DFT results

Crystal	Space group	System	Method	Density of states within about 0.4 eV of the Fermi level [states/eV per atom]
Ba₄Pd₃Cu	Pmm2	Au on the Pd site (site 1 of 3), substituted fraction x = 1/12	hybrid DFT (HSE06)	0.435